Computed values

According to r²SCAN+SOC, AgPtSr2 in R3m, No. 160 (remark: doubtful) has a mean magnitude of the group velocity on the Fermi surface of 4.626 10⁵ m/s.
At the HSE06 hybrid DFT level, Mo2Ba2PO5 in P4/mmm, No. 123 shows an atomic volume of 14 Å³/atom.